First-principles data

Within r2SCAN on r2SCAN+rVV10 geometries, intact adsorbed InI3 on hydroxylated α-Al2O3 (0001) facet with bridge-bonded OH at a surface concentration of 15.3/nm² (adsorbate coverage of 0.73 per nm²) is found to have a shift of the vacuum level by the adsorbate (relative to the adsorbate-free surface) of 1.78 eV.

Reacted atomic F (turned into HF (with H from the slab, with no bond to the surface)) on α-cristobalite SiO2(101) with 4.9 single silanols per nm² (coverage 0.61 per nm²) was studied in r2SCAN on r2SCAN+rVV10 geometries (remark: other products may be lower), where its shift of the vacuum level by the adsorbate (relative to the adsorbate-free surface) equals 0.15 eV.